Computed values

HISS run on Co2Ge, (100) slab, thickness ~7 Å, Pt replacing the outermost Co atoms finished: theoretical band gap = 0.00 eV
DFT (r2SCAN) run on CdAs2 (Pna21), neutral missing arsenic atom (site 2 of 2), 24-atom simulation cell finished: mean outward relaxation of the nearest neighbours around the defect = -0.066 Å, greatest distance moved by any host atom = 0.467 Å
PET-OMat-S (machine-learned potential) run on Ir4Al3Sn3 (P2/m) finished: enthalpy of formation = -0.45 eV/atom
DFT (PBEsol) run on Ti4MoN4 (I4/m), (101) surface, 10.7 Å film finished: E_vac − E_F = 3.02 eV
MACE-MPA-0 (machine-learned potential) run on Ba2InGa3O8 (R-3m) finished: enthalpy of formation = -2.00 eV/atom
DFT (r2SCAN) run on NaAg2PS4 (I-42m) finished: Debye temperature derived from elastic moduli = 204.3 K
DFT (r2SCAN) run on FePt5 (C2/m) finished: unit-cell edge length a = 12.02 Å, b = 2.760 Å, lattice parameter c = 5.548 Å
r²SCAN-L run on Au4InBi (Cmcm) (remark: doubtful) finished: DOS within ~0.4 eV of E_F = 0.388 states/eV per atom
DFT (r2SCAN) run on Tl3AsSe2S (Cm) finished: enthalpy of formation = -0.39 eV/atom
r²SCAN+D3(BJ)-ATM run on Sr7H12Br2 (P-6), neutral missing bromine atom (15-fold site), pure-element reservoirs, 63-atom supercell (remark: doubtful: a label or description may not fit the structure that was computed) finished: formation energy E_f = 4.53 eV
DFT (PBEsol) run on Ba2OsH6 (Fm-3m), neutral missing hydrogen atom, pure-element reservoirs, 36-atom supercell finished: formation energy E_f = 1.80 eV
r²SCAN+SOC run on Nb5Cu4Si4 (I4/m), gold-for-copper substitution, dopant: Au, 25% finished: DOS within ~0.4 eV of E_F = 0.329 states/eV per atom